Simulation summary

With r2SCAN, we obtain for potassium octafluororhenate(VI) (Pnma, No. 62) a Re atomic magnetic moment μ(Re) of 0.49 Bohr magnetons.

With r2SCAN, we obtain for K<sub>5</sub>CmMo<sub>4</sub>O<sub>16</sub> (P2/m, No. 10) a local magnetic moment on Cm of 6.41 Bohr magnetons.